CuMoO4-III by optB88-vdW (remark: not the ground state) -> magnetic moment per atom 0.00 Bohr magnetons per atom
Ti4NiZn(110) (P4/mmm, #123), 6.3-Å-thick slab by r2SCAN+rVV10 -> electronic density of states near the Fermi level (within about 0.2 eV) 0.766 states/eV per atom, spin polarization near the Fermi level 24.70 %, largest atomic spin magnetic moment 1.154 Bohr magnetons
PdPt2Si2 (P4/mbm) by DFT-r2SCAN -> bulk elastic modulus 209 GPa
Ni3GeSe4(100) (I-42m, #121), 5.4-Å-thick slab by DFT-PBEsol -> specific surface energy 0.50 J m-2